Computed values

Crystal & Space group & System & Method & Remark & Result \\
\hline
InCuP2Se6 & - & freestanding sheet, uniaxially strained by +2% along a shortest lattice vector & rVV10 & - & ionisation energy 5.09 eV \\
rhombohedral Zn3Cd5SSe7 & R3m, No. 160 & (0001) plane strained biaxially by -1.2% & PBEsol & - & strain along the (0001) plane normal 1.014 % \\
TaMoS3Te & P3m1 & - & PET-OMat-S (machine-learned potential) & doubtful: it includes the strain energy of another functional's geometry & E_f -0.79 eV per atom \\
cubic AlCo & P213, No. 198 & - & PBEsol & - & atomic volume 11.7 Å3/atom \\
VSe2 & - & sheet & PBEsol & - & total magnetic moment per atom 0.32 μ_B/atom \\
tetragonal AuZnScC2 & P-4m2, No. 115 & - & PBE & - & E_f 0.85 eV per atom \\
tetragonal BiScSr2O6 & P4/mmm, No. 123 & - & vdW-DF2 & - & atomic volume 15.7 Å3/atom \\
MoSTe & - & freestanding sheet & HSE06@PBE & doubtful & ionisation energy 4.66 eV \\
monoclinic CrNaS2 & C2/m, No. 12 & - & PBE & - & average nearest-neighbor distance at the 3-coordinate S site 2.433 Å \\
IrPtSi2 & P21/m & +1% biaxial strain in the (010) plane & PBEsol & - & first-shell Pt bond distance (max.) 3.018 Å; strain along the (010) plane normal -0.940 % \\
orthorhombic AlIn3Sc2N6 & Amm2, No. 38 & uniaxial [010] strain of -3% & PBEsol & - & first-shell In bond distance (max.) 2.501 Å; mean transverse normal strain 0.975 % \\
tetragonal Sc2LaS4Br & P4/mmm, No. 123 & +1.5% shear deformation between [001] and [100] & PBEsol & - & CBM effective mass 0.72 mₑ \\
defect chalcopyrite Ga2HgS4 & - & - & PET-OMat-S (machine-learned potential) & - & E_f -0.55 eV per atom \\
RhCo11 & Pmm2 & at 15 GPa & PBEsol & - & atomic volume 10.1 Å3/atom \\
tetragonal GaIn2PSb2 & I-4m2, No. 119 & uniaxial [001] strain of -1% & revTPSS & - & ΔE vs. the undeformed cell 0.518 meV per atom; uniaxial stress (tension positive) -0.458 GPa \\
bcc V & - & - & WC+SOC & - & near-Fermi-level density of states (DOS, window half-width ≈ 0.2 eV) 1.728 states/eV per atom; average Fermi velocity 4.091 10⁵ m/s \\